Simulation summary

compound; symmetry; method; net magnetization [Bohr magnetons per atom]
Pd2Te; Ama2; r2SCAN+rVV10; 0.00
V2SF4; P4/nmm; r2SCAN+U; 0.00
NiPtAl; Pnma; r²SCAN; 0.00
Lu12VMo4ReFe18; P-3m1; r²SCAN; 0.00